DFT results

Crystal & System & Method & Maximum distance from Ru to its first-shell neighbors [Å] & (001) out-of-plane strain [%] \\
\hline
löllingite-type RuAs2 & (001) biaxial strain, ε = -1% & PBEsol & 2.457 & 0.583 \\